DFT results

crystal & system & method & remark & ¹⁷O QCC (C_Q) [MHz] \\
\hline
low-density amorphous InGaZnO4 (5.24 g/cm³) & O atom (bonded to 2 In, 1 Ga and 1 Zn; 3.45 Å from the defect) at interstitial H (charge -1; as H on metal; nearest metals Zn at 1.7 Å, Zn at 1.8 Å, In at 3.1 Å, In at 3.4 Å and Zn at 3.7 Å) & HSE06 on r2SCAN geometries & such values missed their lab check; a learned potential made the glass; the structure isn't a minimum in HSE06; usually not the lowest form at this charge; includes a lasting rearrangement of the glass & -2.89 \\